Simulation summary

| Compound | Space group | System | Method | Remark | Top optical phonon [cm⁻¹] |
|---|---|---|---|---|---|
| W10AgAu | C2/m | - | EAM (force field) | without LO-TO splitting | 230 |
| Hf4InGaC2 | P-6m2 | - | HSE06 hybrid DFT | without LO-TO splitting | 614 |
| Hf2AgIn | P4/mmm | - | DFT (PBEsol) | without LO-TO splitting | 163 |
| wolframite-type GaTaO4 | - | uniaxial strain ε = +0.5% along [100] | DFT (PBEsol) | without LO-TO splitting | 818 |
| InB2As2Sb | Imm2 | - | PET-OMAD-S (machine-learned potential) | without LO-TO splitting | 629 |
| BaLa2HfO6 | R3 | cell parameters taken from SrLa2HfO6 | r2SCAN meta-GGA | without LO-TO splitting | 649 |
| IrAsTe | P2_13 | - | DFT (PBEsol) | without LO-TO splitting | 249 |
| L21 TiCu2Al | - | (110) plane strained biaxially by +1% | HSE06 hybrid DFT | without LO-TO splitting | 293 |
| CdSnGeO4 | Pmc21 | - | r2SCAN meta-GGA | without LO-TO splitting | 672 |
| SnB2TiS6 | R-3 | (0001) plane strained biaxially by +0.5% | DFT-LDA | without LO-TO splitting | 829 |
| TiRh2Li | P4/mmm | - | HSEsol | without LO-TO splitting | 502 |
| Y2Sc3In2N7 | R3m | -4.5% biaxial strain in the (0001) plane | r2SCAN meta-GGA | without LO-TO splitting | 680 |
| HgZn5S4Te2 | R3 | - | Stillinger-Weber (force field) | without LO-TO splitting | 432 |
| HfPdAgCd | F-43m | - | PET-OMAD-S (machine-learned potential) | without LO-TO splitting | 155 |
| ZrTiSi | I4/mmm | (001) plane strained biaxially by -1.2% | r2SCAN meta-GGA | without LO-TO splitting | 351 |
| TaPt8 | I4/mmm | uniaxial [100] strain of +1.6%, laterally clamped | r2SCAN meta-GGA | without LO-TO splitting | 172 |
| CsRbCa2Bi2 | P4mm | - | BLYP | without LO-TO splitting | 164 |
| CsRbGe2F6 | Pm | - | r2SCAN meta-GGA | without LO-TO splitting | 565 |
| YSbSe4 | P-1 | at 0.5 GPa | rVV10 | without LO-TO splitting | 244 |
| Nb5Pb | Cmmm | - | r2SCAN meta-GGA | without LO-TO splitting | 233 |
| SrMgPtGe2 | I-4m2 | +1.5% biaxial strain in the (001) plane | HSE06 hybrid DFT | without LO-TO splitting | 281 |
| In2Ga4P3Sb3 | P3m1 | on the lattice of In2Ga4As3Sb3 | r2SCAN meta-GGA | without LO-TO splitting | 334 |
| trirutile MgTa2O6 | - | uniaxial strain ε = +0.8% along [110] | MACE-MPA-0+D3(BJ) (machine-learned potential) | without LO-TO splitting | 876 |
| Cu2HgSiSe2Te2 | C2 | - | r2SCAN meta-GGA | without LO-TO splitting | 383 |
| NaAu3ZrSe4 | P-43m | - | WC | without LO-TO splitting | 266 |
| Dy4Ni4BiSb3 | P-43m | - | PET-OMat-S (machine-learned potential) | without LO-TO splitting | 178 |
| ZrPdGeSi | Pmn21 | - | DFT (PBEsol) | without LO-TO splitting | 331 |
| WSTe | C2/m | - | r²SCAN+rVV10 | without LO-TO splitting | 356 |
| MgIr2Sn2 | P-3m1 | (11-20) plane strained biaxially by +0.75% | DFT (PBEsol) | without LO-TO splitting | 302 |
| Ba2AlTaO6 | Fm-3m | at 4 GPa | r²SCAN+D3(BJ)-ATM | without LO-TO splitting | 811 |
| BaIrF6 | R-3m | +0.75% biaxial strain in the (11-20) plane | r2SCAN meta-GGA | doubtful: the cells may be in different spin or electronic states, so their differences needn't come from the stated change; without LO-TO splitting | 623 |
| SrNa6F8 | R-3 | - | DFT (PBEsol) | without LO-TO splitting | 344 |